First-principles data

zirconium silicide (Zr2Si) (I4/mcm)
functional: LDA
D(E) averaged from about 0.2 eV below to about 0.2 eV above EF: 0.501 states/eV per atom